Computed values

When cadmium metaniobate (CdNb2O6) in C2/m, no. 12 is calculated with AM05+U (remark: doubtful), the average electron effective mass is 1.67 m₀. We ran r2SCAN on CdIn2SiO6 in R3, no. 146 (in the ZnIn2SiO6 lattice) and found that its minimum optical phonon frequency ω_min at the Γ point (imaginary modes negative) is 123.1 cm⁻¹, its average high-frequency dielectric constant is 4.034, its isotropically averaged refractive index n(λ → ∞) is 2.008 and its birefringence Δn (ne − no) is -0.064. As measured, Cu3AsSe4 (I-42m) at ambient pressure has a band gap of 0.88 eV (298 K). When Cu3AsSe4 in P-43m (at 1 GPa) is calculated with rMS-RPBEl, the theoretical band gap is 0.00 eV. When MgIn2S2Te2 in C2, no. 5 is calculated with HSE06, the theoretical band gap is 1.93 eV. When Y2CoRu3P4 in C222, no. 21 (biaxially strained by +2% in the (001) plane) is calculated with r2SCAN, the density of electronic states g(E) within roughly 0.2 eV on either side of the Fermi level is 0.502 states/eV per atom, the strain energy per atom is 12.62 meV/atom and the average in-plane stress (σxx + σyy)/2 (tensile > 0) is 6.301 GPa. We ran HSE06 on PbCd4Se5 in Imm2, no. 44 and found that its a-axis lattice constant is 4.381 angstrom, its unit-cell edge length b is 22.65 angstrom, its length of lattice vector c is 6.236 angstrom, its density is 5.644 g/cc, its ⟨dNN⟩ is 2.687 angstrom and its minimum first-shell distance around Cd is 2.654 angstrom. We ran r2SCAN+SOC on Ta5Rh in P4/mmm, no. 123 (biaxially strained by +1% in the (001) plane) and found that its density of electronic states g(E) within roughly 0.2 eV on either side of the Fermi level is 0.804 states/eV per atom, its strain energy per atom is 3.200 meV/atom and its average in-plane stress (σxx + σyy)/2 (tensile > 0) is 2.843 GPa. When Ba2Ta2O7 in Imma, no. 74 is calculated with evGW0@r2SCAN, the theoretical minimum direct band gap is 5.157 eV. When Hf2ZrTi3Al6 in C2/m, no. 12 is calculated with r2SCAN, the density is 5.971 g/cc, the ⟨dNN⟩ is 2.893 angstrom, the a-axis lattice constant is 10.12 angstrom, the unit-cell edge length b is 5.803 angstrom, the length of lattice vector c is 7.136 angstrom and the interaxial angle β in the conventional cell is 90.54 degrees. We ran r2SCAN+D3(BJ)-ATM on BiYF6 in Fm-3m and found that its formation enthalpy is -3.43 eV atom⁻¹. We ran PBEsol on Pb2MgSSe2 in Imm2, no. 44 and found that its formation enthalpy is -0.76 eV atom⁻¹. We ran r2SCAN on Li4SrSb2 in R-3m, no. 166 ([1-100], [0001] shear strain component = +4.5%) (remark: without LO-TO splitting) and found that its ω_max(Γ) is 393 cm⁻¹. We ran LDA on Y2In3Al3 in Pmmm, no. 47 and found that its formation enthalpy is -0.47 eV atom⁻¹. We ran AM05 on K5H4F in R-3m, no. 166 and found that its formation enthalpy is -0.80 eV atom⁻¹. We ran PBEsol on BaCaCu4Si4N2 in Cmmm and found that its bulk modulus K is 110 GPa. When Bi4S4ICl3 in P3m1, no. 156 is calculated with PET-OMat-S+D3(BJ) (machine-learned potential), the formation enthalpy is -0.76 eV atom⁻¹.